Computed values

[GGA-PBEsol] Sr₄Ti₃O₁₀ member of the Ruddlesden-Popper homologous series, (001) film clamped to the lattice of LaNiO3, space group Cmce (remark: not checked against measurements; the Ruddlesden-Popper cell can't hold tilts that may lower it): deformation energy vs. the unstressed lattice = 221.7 meV per formula unit, ⟨σ_∥⟩ (tension positive) = -7.0 GPa, applied biaxial strain (positive for tension) = -2.34 %
[LDA] perovskite KNbO3, (110) film at -2% biaxial strain, space group Amm2 (remark: not checked against measurements): deformation energy vs. the unstressed lattice = 47.6 meV per formula unit, ⟨σ_∥⟩ (tension positive) = -6.8 GPa